DFT results

orthorhombic hafnium zirconium cobalt silicide (Hf₂ZrCo₄Si₄) (Immm, orthorhombic); MACE-MPA-0 (machine-learned potential); mean atomic volume 14.1 Å³ per atom
rhombohedral tantalum telluride (TaTe₂) (R3m, rhombohedral); DFT (LDA); average DOS within approximately ±0.2 eV of the Fermi level 0.926 states/eV per atom; average Fermi velocity 2.612 10⁵ m/s